First-principles data

Within DFT-PBEsol, MgCdZn$_2$S$_4$ in P3m1, No. 156 is found to have a static dielectric constant κ of 8.7.

Within DFT-PBEsol, YCrF$_6$ in R$\bar{3}$, No. 148 (-4.5% biaxial strain in the (0001) plane) (remark: without LO-TO splitting) is found to have an ω$_{max}$(Γ) of 623 1/cm.